Simulation summary

We ran HSE06 on tetragonal HfRhIn5 (P4/mmm) and found that its formation energy per atom is -0.32 eV per atom. We ran TM on rhombohedral Ta3Mo5 (R32) and found that its formation energy per atom is 0.01 eV per atom.